First-principles data

r2SCAN ΔSCF on r2SCAN+rVV10 geometries predicts that a C atom (in CH3; bonded to 3 H, and to 3 Cu of the surface) of the adsorbed product of the step Pt(MeCp)Me3 → Pt(MeCp)Me2* + Me* on bare Cu(111) (coverage 1.14 per nm²) (remark: its lab check passed, but had no case like this; the product may have lower forms) has a C 1s binding energy (referenced to the Fermi level, calibrated to one measured line) of 283.78 eV.
r2SCAN+rVV10 predicts that a C atom (bonded to H, 2 C and Hf; one of 8 alike) of intact adsorbed Hf(MeCp)2Me(OMe) on amorphous SiO2 bearing 4.1 fluorine atoms per square nanometer (coverage 0.69 per nm²) (remark: one small patch, and a learned potential made the glass; the surface is metastable, as it has a lower form; partly dissociated, with a bond stretched by over 18%) has a C–H bond length of 1.08 Å, a smallest bond length d(C–C) of 1.41 Å, a longest C–C bond length of 1.42 Å, a C–Hf bond length of 2.47 Å and a height z (z = 0 at the top heavy atom of the adsorbate-free surface) of 2.6 Å.
HSE06 on r2SCAN geometries gives an O atom (bonded to 2 In and 1 Ga; 2.79 Å from the defect) at interstitial H (charge -1; as a hydroxyl; nearest metals Ga at 2.3 Å, In at 2.6 Å, In at 2.8 Å, In at 2.8 Å and Ga at 3.0 Å) in amorphous In-Ga-Zn-O (In:Ga:Zn = 3:1:2) (remark: such values missed their lab check; a learned potential made the glass; it may ionize in a larger cell; metals trap two of the electrons, and in HSE06 such forms are almost never as stable as charge +1) a ¹⁷O C_Q of 4.55 MHz.
r2SCAN+rVV10//rev-vdW-DF2 predicts that the reaction Co(tmeda)Cl2* → Co(CH3N(CH2)CH2CH2N(CH3)CH3)Cl2* + H* on Co/Si-terminated CoSi(100) precovered with 3.8 I per nm² (1.56 nm² cell, tmeda: tetramethylethylenediamine) (remark: the same calculation in rev-vdW-DF2 missed its lab check on clean surfaces' barriers; the search may have missed a lower arrangement of the layer; the clean surface was searched harder than the layer; the slab's lower magnetic state isn't used; may be off by tenths of an eV, from the treatment of spin; it binds differently on the clean surface) has a TS energy shift, covered minus clean surface, gas-referenced of 1.26 eV.
TASK gives Zn-on-Hf substitutional defect near the amorphous HfO2/amorphous InGaZn4O7 heterointerface (1.0 Å into the amorphous HfO2 from interface 2, at a site bonded to 7 O) (remark: one site in one model; includes a wider rearrangement of the stack; involves a charge at which the stack's own anions bond to each other; the same calculation in HSE06 missed its lab check) an effective correlation energy U_eff at charge state 0 of 0.57 eV.
r2SCAN gives Mn on Ga's site next to S on N's site in wurtzite GaN (space group P63mc) (charge 0, Cs symmetry, atom: the defect's S, with 3 Ga and 1 Mn as neighbours) an on-site force constant along the stiffest axis (all other atoms fixed) of 17.4 eV/Å², a self-force constant along the middle principal axis with the rest of the lattice frozen of 17.1 eV/Å² and a self-force constant along the softest principal axis with the rest of the lattice frozen of 14.5 eV/Å².
r2SCAN predicts that a-InGaZnO (In:Ga:Zn = 1:1:2) with one O atom replaced by F (charge +1, as a fluoride ion, with F bonded to Ga at 1.93 Å, In at 2.19 Å) (remark: a learned potential made the glass; it settled at another place or with other bonds) has an ω_max of the defect (harmonic, host fixed) of 412 1/cm and a q_Bader of that F of -0.80 e.
LAK ΔSCF on r2SCAN geometries predicts that an O atom (of a hydroxyl; neighbours Zn at 1.92 Å (which has 4 O), Zn at 1.93 Å (3 O); H at 0.994 Å; 0.99 Å from the defect) at interstitial H (charge -1; as a hydroxyl; nearest metals Zn at 2.5 Å, Zn at 2.5 Å, Zn at 2.5 Å, Zn at 2.6 Å and Zn at 3.1 Å) in amorphous In-Zn-O with In:Zn = 1:5 (remark: a learned potential made the glass; it may ionize in a larger cell; metals trap two of the electrons, and in HSE06 such forms are almost never as stable as charge +1; without the cell's charged background, about 0.2 eV higher per unit of positive charge) has a XPS chemical shift ΔEb of the O 1s level relative to its mean in the defect-free film of 0.39 eV.
DD-r2SCAN predicts that the complex formed by a Zn monovacancy and a N-on-O substitution (V_Zn–N_O) in IGZO (space group P2/m) (with its cations ordered, on the O site with 3 In + 1 Zn neighbours at a mean 2.12 Å, and after taking an electron on the O site with 2 Ga + 2 Zn neighbours at a mean 1.99 Å, net spin 0 μB at charge +3 and 1 μB at charge +2) (remark: it has rearranged away from the named sites; the same atoms are lower as another defect; an unsure charge correction) has a configuration-coordinate difference ΔQ between the q = +3 and q = +2 equilibrium geometries of 5.24 amu^½ Å and a largest atomic displacement between the +3 and +2 charge states of 0.41 Å.
r2SCAN molecular dynamics gives the recoil ejection of S from the surface of S-modified Mo(100) (10.1 S nm⁻² added to the bare surface) (kick along the outward normal to the S atom, which has 4 S-Mo bonds to the surface and is outermost, 0.79 nm² cell at 0 K, one trajectory after a recoil of 5.7 eV) a peak restoring force on S of 3.45 eV/Å, a displacement of S along the outward surface normal at the maximum restoring force of 0.79 Å, an emission angle with respect to the normal at the moment the sulfur escapes the surface of 0 °, a lateral KE of the ejected S as it comes clear of 0.00 eV, an Ek(slab) when the S gets clear of the surface of 0.16 eV and a displacement of the most displaced slab atom as the sulfur atom clears the surface of 0.12 Å.
rev-vdW-DF2 predicts that SiHCl2/Si-terminated TaSi2(10-12) with an Cl precoverage of 9.2 nm⁻² (1.53 nm² cell) (remark: the surface itself rearranges; the layer rearranges into a higher form than its reference, and a lower one may exist; an adsorbed state may be short-lived; the layer has a lower arrangement that the search missed; may include a further rebuilding of the surface; the layer is metastable) has a shortest Si_ads–Si_surf distance of 2.39 Å, a longest Cl-Si bond length in the adsorbate of 2.07 Å and a Si–H bond length in the adsorbate of 1.48 Å.
PBEsol (partly with r2SCAN force constants) + T-matrix and Boltzmann transport predicts that B on Ga's site in α-Ga2O3 (space group R-3c) (charge +4, B relaxed off the site, no free-carrier scattering, 1e20 defects/cm³) (remark: the same calculation in r2SCAN missed its lab check on dopants that give free carriers; the defect's scattering is probably a little low; rough, as an atom is too loosely held to be harmonic) has a mean phonon-defect scattering rate τ⁻¹ at 1.5 THz from the force-constant perturbation VK alone of 340 ns⁻¹, a mean phonon-defect scattering rate τ⁻¹ at 2 THz from the force-constant perturbation VK alone of 240 ns⁻¹, a mean phonon-defect scattering rate τ⁻¹ at 3 THz from the force-constant perturbation VK alone of 210 ns⁻¹, a mean phonon-defect scattering rate τ⁻¹ at 4 THz from the force-constant perturbation VK alone of 170 ns⁻¹, a mean phonon-defect scattering rate τ⁻¹ at 6 THz from the force-constant perturbation VK alone of 180 ns⁻¹ and a mean phonon-defect scattering rate τ⁻¹ at 8 THz from the force-constant perturbation VK alone of 190 ns⁻¹.
HSE06 on r2SCAN geometries predicts that InAlP2 in the P-4m2 structure with 12.5% Zn occupancy of the In sublattice (1.4×10²¹ cm⁻³) (ordered alloy, periodic array of neutral dopants, at the undoped r2SCAN lattice, no spin-orbit coupling) (remark: not checked against measurements) has an E_VBM − EF (pristine host, rigid bands, equal hole concentration) of 0.306 eV and a rigid-band density of states at the Fermi level of the undoped host at the same hole concentration of 9e+21 per eV per cm³.
PBEsol predicts that the band of the antisymmetric C-H stretch of CH2 bonded to C and Ir (one mode per cell) at the reacting site before the step Et* + H* → C2H6 (earlier: C2H6 dissociates at a bond to H) on bare Ir(111) (1.0 nm² cell) (remark: not checked against measurements) has an infrared band strength per cell for out-of-plane polarisation of 0.0 km/mol.
HSE06-D3(BJ)//r2SCAN+rVV10 gives the reaction GeH4(g) + H* → GeH3* + H2(g) (exchange with a surface group; the molecule's H atom bonds to the surface group's H atom, and the rest of the molecule stays on the surface) at a surface N adatom on AlN(0001) 2×2 (N adatoms, H-covered) (1.00 nm² cell) (remark: not checked against measurements; the product isn't quite the equation's) a barrier for the back reaction of the adsorbed products of 0.21 eV.
PBEsol predicts that the band of the skeletal bend at CH bonded to two C and Ru (mixed with the antisymmetric Ru-C stretch of CH bonded to two C and Ru; the lower in wavenumber of 2 such; 2 modes per cell) at the reacting site after the step RuCp2 → Ru(C5H5)* + C5H5* on Al(111) with no preadsorbed species (1.1 nm² cell) (remark: such values missed their lab check in r2SCAN+rVV10; the product may have lower forms) has a harmonic freq. (intensity-weighted avg.) of 565 1/cm.